Calculated properties

As substituting for Si in Co3Al3Si in R-3m (1 in 4) was studied in DFT (LDA), where its average DOS within approximately ±0.4 eV of the Fermi level equals 0.629 states/eV per atom and its largest single-site spin moment (m$_{max}$) equals 0.001 μ_B.
Within DFT-r2SCAN, a neutral xenon interstitial in rhombohedral Ti$_{3}$TaC$_{2}$ in R-3m (supercell of 24 atoms) is found to have an average DOS within approximately ±0.4 eV of the Fermi level of 0.568 states/eV per atom.
Within DFT-r2SCAN, substitutional vanadium on the manganese site in tetragonal MnFeIr$_{2}$Co$_{2}$Ga$_{2}$ in P-4m2 (1 of 4 replaced) is found to have an average DOS within approximately ±0.4 eV of the Fermi level of 0.319 states/eV per atom, a spin polarization near E$_{F}$ of 30.17 %, a total spin moment m$_{s}$ of the cell of 34.53 μ_B and a largest single-site spin moment (m$_{max}$) of 3.570 μ_B.
Substitutional cadmium on the aluminum site in trigonal InAl$_{2}$ in P-3m1 (1 of 18 replaced) was studied in DFT (LDA), where its average DOS within approximately ±0.4 eV of the Fermi level equals 0.412 states/eV per atom.
Substitutional manganese on the iron site in cubic strontium ferrate(IV) (1 of 8 replaced) was studied in DFT-r2SCAN, where its average DOS within approximately ±0.4 eV of the Fermi level equals 0.138 states/eV per atom, its spin polarization near E$_{F}$ equals 22.71 %, its total spin moment m$_{s}$ of the cell equals 30.72 μ_B and its largest single-site spin moment (m$_{max}$) equals 3.419 μ_B.
Substitutional lithium on the palladium site (5-fold site) in tetragonal Ca$_{2}$RhPd$_{3}$Ge$_{4}$ in P-4m2 (with 16.7% lithium) was studied in optB88-vdW, where its average DOS within approximately ±0.4 eV of the Fermi level equals 0.465 states/eV per atom.
A neutral tantalum-on-ruthenium antisite in hexagonal Ta$_{2}$RuFe$_{3}$ in P6$_{3}$/mmc (supercell of 36 atoms) was studied in DFT-PBEsol, where its average DOS within approximately ±0.4 eV of the Fermi level equals 1.226 states/eV per atom, its spin polarization near E$_{F}$ equals -5.74 % and its largest single-site spin moment (m$_{max}$) equals 0.672 μ_B.
Within DFT-PBEsol, orthorhombic GdLa$_{3}$O in Cmmm is found to have an average DOS within approximately ±0.4 eV of the Fermi level of 1.227 states/eV per atom and a largest single-site spin moment (m$_{max}$) of 7.381 μ_B.
The neutral silver vacancy (site 3 of 3) in tetragonal Ba$_{2}$Ag$_{4}$SnGe$_{3}$ in P-4m2 (supercell of 40 atoms) was studied in HSE12s, where its average DOS within approximately ±0.4 eV of the Fermi level equals 0.435 states/eV per atom.
Within DFT-PBEsol, substitutional cobalt on the iron site in tetragonal FeRhNi$_{6}$ in P4/mmm (1 of 4 replaced) is found to have an average DOS within approximately ±0.4 eV of the Fermi level of 1.335 states/eV per atom, a spin polarization near E$_{F}$ of -49.18 %, a total spin moment m$_{s}$ of the cell of 29.52 μ_B and a largest single-site spin moment (m$_{max}$) of 2.889 μ_B.
Within optPBE-vdW, orthorhombic Mg$_{4}$Pd$_{9}$AuP$_{4}$ in Cmmm (middle pair) is found to have an average DOS within approximately ±0.4 eV of the Fermi level of 0.250 states/eV per atom.
Zn substituting for Cu in VAu6Cu in Pmmm (1 in 4) was studied in DFT-HSE06, where its average DOS within approximately ±0.4 eV of the Fermi level equals 0.319 states/eV per atom, its total spin moment m$_{s}$ of the cell equals 0.000 μ_B and its largest single-site spin moment (m$_{max}$) equals 2.623 μ_B.
Within r2SCAN+rVV10, a neutral S vacancy (site 2 of 3) in Co3NiAs3S5 in R3 (24-atom cell) is found to have an average DOS within approximately ±0.4 eV of the Fermi level of 0.423 states/eV per atom.
The neutral titanium vacancy (next to 3 As, 3 Ga and 2 Ti) in hexagonal Ti$_{10}$Ga$_{3}$As$_{3}$ in P-62m (supercell of 48 atoms) was studied in DFT-PBEsol, where its average DOS within approximately ±0.4 eV of the Fermi level equals 0.789 states/eV per atom.
orthorhombic Sc$_{3}$In$_{5}$ in Cmmm was studied in DFT-r2SCAN, where its average DOS within approximately ±0.4 eV of the Fermi level equals 0.572 states/eV per atom.
tetragonal Cu$_{4}$CrFeSn$_{2}$S$_{8}$ in I-4m2 was studied in N12, where its average DOS within approximately ±0.4 eV of the Fermi level equals 0.392 states/eV per atom, its spin polarization near E$_{F}$ equals 10.43 % and its largest single-site spin moment (m$_{max}$) equals 3.272 μ_B.